Simulation summary

r2SCAN+U+rVV10 gives BiFe<sub>2</sub>Si<sub>2</sub>O<sub>9</sub> [P1] a 6s orbital population per Bi atom (occupied states) of 1.7, an occupied Bi 6s band centre relative to the VBM of -8.20 eV, a 6p orbital population per Bi atom (occupied states) of 1.3, an occupied Bi 6p band centre relative to the VBM of -3.36 eV, a 3d orbital population per Fe atom (occupied states) of 5.6 and an occupied Fe 3d band centre relative to the VBM of -5.55 eV.

DFT-r2SCAN predicts that Ni<sub>7</sub>Ga<sub>3</sub> [C2/m] has a 3d orbital population per Ni atom (occupied states) of 8.9, an occupied Ni 3d band center relative to the Fermi level of -1.88 eV, a 4s orbital population per Ga atom (occupied states) of 1.2, an occupied Ga 4s band center relative to the Fermi level of -7.54 eV, a 4p orbital population per Ga atom (occupied states) of 2.5 and an occupied Ga 4p band center relative to the Fermi level of -4.35 eV.

DFT-r2SCAN predicts that NaSrCrH6 [F-43m] has a 3d orbital population per Cr atom (occupied states) of 4.9, an occupied Cr 3d band centre relative to the VBM of -0.68 eV, a 1s orbital population per H atom (occupied states) of 1.4 and an occupied H 1s band centre relative to the VBM of -1.67 eV.

r2SCAN+rVV10 gives RhV<sub>3</sub>Te<sub>8</sub> [C2/m] a 4d orbital population per Rh atom (occupied states) of 8.3, an occupied Rh 4d band center relative to the Fermi level of -2.95 eV, a 3d orbital population per V atom (occupied states) of 3.9, an occupied V 3d band center relative to the Fermi level of -1.70 eV, a 5s orbital population per Te atom (occupied states) of 1.9 and an occupied Te 5s band center relative to the Fermi level of -11.23 eV.

r2SCAN+rVV10 gives Li<sub>2</sub>Pd(OH)<sub>6</sub> [P-3] a 4d orbital population per Pd atom (occupied states) of 7.9, an occupied Pd 4d band centre relative to the VBM of -3.32 eV, a 2p orbital population per O atom (occupied states) of 5.0, an occupied O 2p band centre relative to the VBM of -3.12 eV, a 1s orbital population per H atom (occupied states) of 0.3 and an occupied H 1s band centre relative to the VBM of -5.83 eV.

DFT-r2SCAN predicts that Sr<sub>2</sub>Cu<sub>2</sub>CoO<sub>2</sub>Se<sub>2</sub> [I4/mmm] has a 3d orbital population per Cu atom (occupied states) of 9.8, an occupied Cu 3d band centre relative to the VBM of -2.10 eV, a 3d orbital population per Co atom (occupied states) of 7.3, an occupied Co 3d band centre relative to the VBM of -2.31 eV, a 2p orbital population per O atom (occupied states) of 5.3 and an occupied O 2p band centre relative to the VBM of -3.54 eV.

r2SCAN+U gives Ba3Bi2MnO9 [P-3m1] a 5p orbital population per Ba atom (occupied states) of 5.9, an occupied Ba 5p band center relative to the Fermi level of -11.69 eV, a 6s orbital population per Bi atom (occupied states) of 1.2, an occupied Bi 6s band center relative to the Fermi level of -9.04 eV, a 6p orbital population per Bi atom (occupied states) of 1.2 and an occupied Bi 6p band center relative to the Fermi level of -5.09 eV.

r2SCAN+rVV10 predicts that YMnInSe<sub>3</sub> [Cmcm] has a 4p orbital population per Se atom (occupied states) of 4.7 and an occupied Se 4p band centre relative to the VBM of -2.60 eV.

DFT-r2SCAN predicts that Ca<sub>2</sub>Pt<sub>3</sub>InSi<sub>4</sub> [P-4m2] has a 3p orbital population per Si atom (occupied states) of 3.1 and an occupied Si 3p band center relative to the Fermi level of -3.74 eV.

DFT-r2SCAN predicts that Sc<sub>2</sub>MgAg<sub>2</sub>Au<sub>2</sub>In [P-4m2] has a 5s orbital population per In atom (occupied states) of 1.3, an occupied In 5s band center relative to the Fermi level of -6.11 eV, a 5p orbital population per In atom (occupied states) of 2.9 and an occupied In 5p band center relative to the Fermi level of -3.02 eV.

r2SCAN+rVV10 gives C<sub>9</sub>H<sub>5</sub>ClCrO<sub>3</sub> [P2<sub>1</sub>2<sub>1</sub>2<sub>1</sub>] a 2p orbital population per O atom (occupied states) of 4.5, an occupied O 2p band centre relative to the VBM of -6.10 eV, a 3p orbital population per Cl atom (occupied states) of 5.0 and an occupied Cl 3p band centre relative to the VBM of -3.91 eV.

DFT-r2SCAN gives CdNbO3F [P21/m] a 2p orbital population per F atom (occupied states) of 5.7 and an occupied F 2p band centre relative to the VBM of -2.97 eV.

r2SCAN+U+rVV10 predicts that PbV(OH)<sub>2</sub>F<sub>3</sub> [P-1] has a 6s orbital population per Pb atom (occupied states) of 1.9, an occupied Pb 6s band centre relative to the VBM of -6.34 eV, a 6p orbital population per Pb atom (occupied states) of 0.8, an occupied Pb 6p band centre relative to the VBM of -4.79 eV, a 3d orbital population per V atom (occupied states) of 3.0 and an occupied V 3d band centre relative to the VBM of -2.19 eV.

DFT-r2SCAN predicts that Y<sub>2</sub>AgSi<sub>3</sub> [Imm2] has a 4d orbital population per Y atom (occupied states) of 2.2, an occupied Y 4d band center relative to the Fermi level of -2.49 eV, a 4d orbital population per Ag atom (occupied states) of 9.7, an occupied Ag 4d band center relative to the Fermi level of -6.05 eV, a 3p orbital population per Si atom (occupied states) of 3.1 and an occupied Si 3p band center relative to the Fermi level of -3.69 eV.

r2SCAN+rVV10 predicts that Ba<sub>3</sub>Cu<sub>2</sub>As<sub>4</sub> [C2/m] has a 4p orbital population per As atom (occupied states) of 4.3 and an occupied As 4p band center relative to the Fermi level of -2.73 eV.

DFT-r2SCAN gives HfCo<sub>7</sub> [P4/mmm] a 5d orbital population per Hf atom (occupied states) of 3.4, an occupied Hf 5d band center relative to the Fermi level of -3.26 eV, a 3d orbital population per Co atom (occupied states) of 7.8 and an occupied Co 3d band center relative to the Fermi level of -2.67 eV.